rhombohedral Hf2Zr2CN3 [R-3m, No. 166] | PET-OMat-S (machine-learned potential) | enthalpy of formation -1.62 eV atom⁻¹
V3SSe2Te3, sheet | PBEsol (remark: doubtful: it includes the strain energy of another functional's geometry) | enthalpy of formation -0.54 eV atom⁻¹
tetragonal K3Ta2NbO9 [P4/mmm, No. 123] | r2SCAN | enthalpy of formation -2.87 eV atom⁻¹
ReSSe [R3m] | LAK (remark: doubtful: it includes the strain energy of another functional's geometry) | enthalpy of formation -0.11 eV atom⁻¹
rhombohedral MgZnSe2 [R-3m, No. 166] | PET-MAD-S 1.6 (machine-learned potential) | enthalpy of formation -0.98 eV atom⁻¹
trigonal PbOsPAs [P3m1, No. 156] | PBEsol | enthalpy of formation 0.26 eV atom⁻¹
rhombohedral WSTe [R3m, No. 160] | rVV10 | enthalpy of formation -0.37 eV atom⁻¹
Cs2HfWCl6 [P-3m1] | PBE | enthalpy of formation -1.30 eV atom⁻¹
half-Heusler DyNiSb | PET-OMat-S (machine-learned potential) | enthalpy of formation -0.90 eV atom⁻¹
MgZnSc4O8 [F-43m] | SevenNet-l3i5 (machine-learned potential) | enthalpy of formation -3.09 eV atom⁻¹
BiSe [P63/mmc] | r2SCAN+D3(BJ) (remark: doubtful: it includes the strain energy of another functional's geometry) | enthalpy of formation -0.14 eV atom⁻¹; vs experiment: BiSe (P-3m1): formation enthalpy -46.1 kJ/mol, or -0.2389 eV/atom (298.15 K)
trigonal Mn2PBr [P3m1, No. 156] | PET-OMat-S (machine-learned potential) (remark: not the ground state; doubtful: it relaxed to a cell whose proportions differ from the given one's by over 8%) | enthalpy of formation -0.09 eV atom⁻¹
trigonal TiSSe [P3m1, No. 156] | LDA (remark: doubtful: it includes the strain energy of another functional's geometry) | enthalpy of formation -1.39 eV atom⁻¹
tetragonal Ba3Hf3Al2As2 [P-4m2, No. 115] | SevenNet-l3i5 (machine-learned potential) | enthalpy of formation 0.01 eV atom⁻¹
In4BAs2Sb3 [Cm] | PBE+D3(BJ) | enthalpy of formation 0.07 eV atom⁻¹
In2ScAlO6 [P4/mmm] | PBE | enthalpy of formation -1.78 eV atom⁻¹
monoclinic GeTi2O6 [C2, No. 5] | MACE-MPA-0 (machine-learned potential) | enthalpy of formation -2.72 eV atom⁻¹
zinc blende SiGe [F-43m, No. 216] | PBE | enthalpy of formation 0.03 eV atom⁻¹
orthorhombic B2NAs [Amm2, No. 38] | r2SCAN (remark: doubtful: it includes the strain energy of another functional's geometry) | enthalpy of formation 0.07 eV atom⁻¹
rhombohedral Pb3PtS8 [R-3m, No. 166] | PET-MAD-S 1.6 (machine-learned potential) | enthalpy of formation -0.22 eV atom⁻¹
rhombohedral In2ClBr [R-3m, No. 166] | PBE (remark: doubtful: it includes the strain energy of another functional's geometry) | enthalpy of formation -0.78 eV atom⁻¹
trigonal ZrSi5Ge6 [P3m1, No. 156] | PBE | enthalpy of formation 0.11 eV atom⁻¹
trigonal Hf2S2SeTe [P3m1, No. 156] | SevenNet-l3i5 (machine-learned potential) (remark: doubtful: it includes the strain energy of another functional's geometry) | enthalpy of formation -1.22 eV atom⁻¹
monoclinic Mg4CdCuO6 [P2/m, No. 10] | LDA | enthalpy of formation -2.30 eV atom⁻¹
trigonal Zn2Sc2S5 [P-3m1, No. 164] | LDA | enthalpy of formation -1.40 eV atom⁻¹
Ga4NPAs2 [R3m] | r2SCAN+D4 (remark: doubtful: it includes the strain energy of another functional's geometry) | enthalpy of formation -0.29 eV atom⁻¹
hexagonal NiCu [P-6m2, No. 187] | LDA | enthalpy of formation 0.01 eV atom⁻¹
monoclinic IrPt2PdSi4 [Pm, No. 6] | SevenNet-0 (machine-learned potential) | enthalpy of formation -0.66 eV atom⁻¹
rhombohedral In7As2Sb5 [R3m, No. 160] | PBE | enthalpy of formation -0.14 eV atom⁻¹
monoclinic potassium hexachloroniobate(V) [P21, No. 4] | PET-MAD-S 1.6 (machine-learned potential) (remark: doubtful: it includes the strain energy of another functional's geometry) | enthalpy of formation -1.74 eV atom⁻¹
trigonal Ga4TeSe2S [P3m1, No. 156] | PBE+D3 | enthalpy of formation -0.58 eV atom⁻¹
monoclinic AgScSSe [Cc, No. 9] | PET-OMat-S (machine-learned potential) | enthalpy of formation -1.06 eV atom⁻¹